Computed values

Compound	Symmetry	Theory	Result
CsK2CuO2	Pnnm	DFT-r2SCAN	effective mass of electrons 0.88 m₀
tetragonal LaY2Cu3	P4/mmm, #123	DFT-r2SCAN	wavelength of the dip in reflectivity 490 nm; reflectivity at the dip 39 %
CsScS2	R-3m	r2SCAN+rVV10	first-neighbor distance r(Sc–S) 2.62 angstrom; first-neighbor distance r(Cs–S) 3.41 angstrom
rhombohedral La6PuO12	R-3, #148	DFT-r2SCAN	N_V (300 K) 7.2e+20 cm⁻³; ΔE to next VB (same spin) 0.68 eV; depth of the opposite-spin valence-band top below the VBM 0.81 eV
monoclinic Ba2SiTe5	Cm, #8	r2SCAN+rVV10	average Bader charge of Ba 1.42 e; average Bader charge of Si 0.78 e; average Bader charge of Te -0.73 e
hexagonal Zr4AuGaC2	P-6m2, #187	DFT-r2SCAN	theoretical band gap with SOC 0.00 eV
tetragonal NpOSe	P4/nmm, #129	DFT-r2SCAN	V_zz at the O nucleus 0.51 ×10²¹ V/m²; EFG asymmetry parameter η at the O site 0.45; O NQCC (absolute value) 0.317 MHz; highest pure quadrupole resonance frequency of oxygen 0.092 MHz; V_zz at the Se nucleus -5.95 ×10²¹ V/m²; EFG asymmetry parameter η at the Se site 0.01
Ag5Ni2F12	C2/m	r2SCAN+U	effective mass of electrons 3.10 m₀